Simulation summary

gas-phase reaction Ir(CO)(N2)⁻ → Ir(N2)⁻ + CO; ωB97M-V//ωB97X-D3(BJ) (remark: not checked against measurements; unsure, as CCSD(T) disagrees; includes a large, rough spin-orbit shift; a ground state's spin is unsure); dissociation energy at 0 K 3.06 eV
Sc- and Nb-codoped o-HfO2 (Pca2₁), Sc at 3.12% and Nb at 3.12% of the cation sublattice, zero stress, one Hf30ScNbO64 special quasirandom structure (SQS); hybrid DFT (HSE06) (remark: not checked against measurements); lattice constant a 5.242 Å; lattice constant b 5.028 Å; lattice constant c 5.057 Å
interstitial C impurity at the asymmetric Σ75 grain boundary (3 -4 0)/(2 -11 10) of bcc W, misorientation angle 52.2°, MLFF-screened site, rank 70 out of 135 counting from the most stable, areal solute concentration 0.66 atoms/nm²; r2SCAN + Landauer transport (remark: this method missed its lab check on pure metals' clean boundaries); specific resistance added to the clean boundary's 0.070 fΩ m²; specific resistance 1.70 fΩ m²; mean electron reflection probability (incident from the (3 -4 0) grain) 57.9 %; mean electron reflection probability (incident from the (2 -11 10) grain) 58.3 %; Landauer conductance per area 0.3420 ×10¹⁵ S/m²
tetragonal BaIr2B2 (I4/mmm), crystal structure from r2SCAN; r2SCAN+SOC + Boltzmann transport with a constant mean free path (remark: the same calculation in r2SCAN missed its lab check); apparent carrier density from the size of the mean Hall coefficient at 295 K 4.20 ×10²² cm⁻³; Hall mobility at 295 K per nm of mean free path 0.521 cm²/(V s)
rhombohedral ZnInGaO4 (R3m), N_O, ordered cell, site: O, coordination: 3 Ga + 1 Zn, charge: 0, unpaired electrons: 1, defect conc.: 1E+20 cm-3; PBEsol (partly with r2SCAN force constants) + T-matrix and Boltzmann transport (remark: the same calculation in r2SCAN missed its lab check; leaves out scattering by the defect's spin or reorientation; the real, disordered material conducts heat much less well); mean phonon-defect scattering rate from the mass change alone (0.5 THz) 5e-06 ns⁻¹; mean phonon-defect scattering rate from the mass change alone (1 THz) 7.6e-05 ns⁻¹; mean phonon-defect scattering rate from the mass change alone (1.5 THz) 0.00038 ns⁻¹; mean phonon-defect scattering rate from the mass change alone (2 THz) 0.0010 ns⁻¹; mean phonon-defect scattering rate from the mass change alone (3 THz) 0.0035 ns⁻¹; mean phonon-defect scattering rate from the mass change alone (4 THz) 0.014 ns⁻¹
process ReOCl3(g) + e⁻ → ReCl3(g) + O⁺(g) + 2e⁻; CCSD(T)//ωB97X-D3(BJ) (remark: not checked against measurements; some of this molecule's thresholds have a large triples correction); thermochemical threshold energy at 0 K 19.79 eV
In-Zn-O in the amorphous phase (In:Zn at. ratio 1:3), Zn atom (bonded to 4 O; 2.60 Å from the defect) at interstitial H (charge +1; as a hydroxyl; nearest metals Zn at 2.5 Å, In at 2.6 Å, Zn at 2.6 Å, Zn at 2.6 Å and Zn at 2.6 Å); HSE06 on r2SCAN geometries (remark: such values missed their lab check; a learned potential made the glass); quadrupole coupling C_Q of ⁶⁷Zn 24.3 MHz
clean Al(111) surface after uptake of 1.2 F atoms/nm², reaction F(g) → F(surface), 0.83 nm² slab cell; RPBE//r2SCAN+rVV10 (remark: r2SCAN+rVV10 missed its lab check); mean reaction energy (from zero up to this coverage) -4.82 eV
initially bare Si0.5Ge0.5(100), with buckled dimers (p(2×2)), after adsorbing 13.1 F per nm², removal of one surface atom as GeF4(g), 1.23 nm² slab cell; r2SCAN+rVV10 (remark: not checked against measurements; a rebuilt layer, which a real surface needn't reach; an upper bound; one random arrangement of the alloy); removal energy (at the easiest site found, with any ligands taken from the surface) 4.97 eV
Zr-doped wurtzite Al0.75Sc0.25N with Zr on 6.25% of cation sites and charge-compensating vacancies on 2.08% of cation sites, (0001) epitaxial film, +1% biaxial strain, alloy modeled by one Al32Sc12Zr3N48 SQS; DFT (r2SCAN) (remark: not checked against measurements); lattice constant a 3.311 Å; lattice constant c 4.892 Å
B20 RhSi (P213); PBEsol + Boltzmann transport (remark: the same calculation in r2SCAN missed its lab check); electron mean free path at 295 K, as ρλ over the phonon-limited resistivity 11.7 nm; current-weighted electron mean free path at 295 K 16.0 nm
α-TeO2 (P41212), Ta on Te's site, with the pure elements as reservoirs; rev-vdW-DF2 with HSE06 band edges (remark: not checked against measurements); formation energy with Fermi level in mid gap -5.11 eV; most stable charge with Fermi level in mid gap 1 e
fluorinated m-ZrO2(-111) slab with 18.0 F atoms per nm² of surface, surface F atom (bonded to 3 Zr; 1.5 Å below the surface's top heavy atom; one of 3 alike); r2SCAN ΔSCF on r2SCAN+rVV10 geometries (remark: its lab check passed, but had no case like this; the surface is metastable, as it has a lower form); core-level F 1s binding energy (from the vacuum level, calibrated to one measured line) 693.49 eV
gas-phase reaction TeMe(hmds) → TeMe + hmds, hmds: bis(trimethylsilyl)amido; PBE0-D3(BJ) (remark: not checked against measurements; spin-orbit coupling is treated only roughly); bond dissociation enthalpy at 298 K 233.4 kJ/mol; reaction entropy at 298 K and 1 bar 197 J/(mol K)
gaseous Sr(allyl)2, name: bis(allyl)strontium; ωB97M-V without VV10//ωB97X-D3(BJ); dipole moment 0.91 D
Nb(CH3)3Cl2 + Si2H6 → NbH(CH3)2Cl2 + CH3SiH2SiH3 (gas-phase ligand exchange); ωB97M-V//ωB97X-D3(BJ) (remark: not checked against measurements); activation enthalpy at 298 K (from separated reactants, singlet path) 109.3 kJ/mol
AlN (wurtzite), Mg content 8.33% and Zr content 8.33% of cation sites, (0001) film, 0% biaxial strain, one Al40Mg4Zr4N48 SQS, single-domain; r2SCAN+rVV10; clamped-ion piezoelectric constant e33 -0.45 C/m²; internal-strain part of the piezoelectric constant e33 2.37 C/m²; clamped-ion elastic constant C33 428 GPa
tetragonal MoSi2 (I4/mmm), Mo_Si; DFT (r2SCAN) (remark: it's magnetic in only some functionals); relaxation volume (225-site supercell) 7.2 Å³; distance from the defect atom to the nearest Mo atom 2.56 Å; displacement of the Mo defect atom from the center of its site 0.07 Å; Bader charge of the Mo defect atom 0.44 e; local magnetic moment of the Mo defect atom along the cell's 0.77 μB
cubic Rh (Fm-3m), free-standing [110] NW (diameter 0.44 nm), 3 atoms in one repeat length; DFT (r2SCAN) (remark: the relaxation wasn't fully converged; magnetic here, unlike the bulk, perhaps spuriously); largest atomic magnetic moment 1.12 μB; lowest atomic magnetic moment (negative if opposed to the largest) 0.78 μB; net sum of the atomic magnetic moments (per 3-atom cell) 2.68 μB
GaN (wurtzite), Zn content 16.7% and Ti content 16.7% of cation sites, zero stress, one Ga32Zn8Ti8N48 special quasirandom structure (SQS); DFT (r2SCAN) (remark: not checked against measurements); electromechanical coupling kt² 2.1 %
Y- and Nb-codoped o-ZrO2 (Pca2₁), Y at 6.25% and Nb at 6.25% of the cation sublattice, zero stress, single Zr28Y2Nb2O64 SQS cell, homogeneous polarization switching with polar and spacer layers interchanged; HSE06 on r2SCAN+rVV10 geometries (remark: not checked against measurements); switching barrier 31.0 meV per formula unit
CF4 adsorbed on the clean TiN(100) surface, undissociated, 0.86 molecules/nm²; r2SCAN+rVV10 (remark: the program warned about an electronic state); net Bader charge on the adsorbate -0.05 e; work function change on adsorption -0.17 eV
cluster of 4 Ru atoms on Ag(111), most stable structure located, not reacted with the substrate; r2SCAN+rVV10 (remark: this method missed its lab check; its magnetic state differs between methods); binding energy per atom against isolated adatoms (positive if bound) 1.56 eV; energy to detach one atom as an isolated adatom 2.35 eV; energy per atom relative to the bulk metal 2.43 eV; binding energy per atom against free atoms (positive if bound) 4.24 eV; energy to split into adsorbed clusters of 2 and 2 atoms 2.79 eV
reaction Sc(acac)3(g) + 6 Al(CH3)3(g) → Al3Sc(s) + 3 Al(acac)(CH3)2(g) + 4 CH3CCH(g) + 10 H2(g), acac: acetylacetonate; ωB97M(2) with measured sublimation enthalpies and rev-vdW-DF2's formation energy of the solid (remark: the same calculation in ωB97M-V missed its lab check); reaction enthalpy at 298 K 8.71 eV